Task: estimate the r2SCAN meta-GGA result for Ag5F2S (Cm, No. 8).
Answer: product of resistivity and electron mean free path along the least favourable axis 254 ×10⁻¹⁶ Ω m²